Simulation summary

Compound; Space group; System; Theory; Remark; Result
Sc2Ir2O7; Fd-3m; Bi substituting for Ir, 1 in 8; r2SCAN-L; doubtful: it includes the strain energy of another functional's geometry; energy of substitution -0.09 eV
IrRhNi2; I-4m2; (100) surface, 5.4 Å film; HISS+SOC; -; calculated energy band gap 0.00 eV
Sc2CrSbO8; No. 65; Ca-on-Sc substitution, 1 out of 8; N12; doubtful: the moment doesn't fit the electron count, so bands are partly filled on this k-mesh; "calculated maximum bandgap in the neighbourhood of the Fermi energy 0.593 eV; calculated energy gap between occupied and unoccupied states 0.000 eV"
Ba2TiSnO6; No. 38; neutral interstitial Sn, relative to the pure elements, supercell of 30 atoms; PET-OMat-S (machine-learned potential); -; formation enthalpy 8.39 eV
CoNi2Sn4; No. 166; -; HISS; -; DOS near EF (about ±0.4 eV) 0.333 states/eV per atom
α-NbPd3; -; In-on-Nb substitution, 1 out of 9; r2SCAN; -; energy of substitution -0.19 eV
CaScSe2; No. 129; (100) facet, 4.0 Å thick film; PBEsol; -; surface energy γ 0.81 J/m²
MgRuFeP2; No. 119; Ni-on-Ru substitution, 1 out of 5; HSE06; doubtful: it includes the strain energy of another functional's geometry; energy of substitution 0.34 eV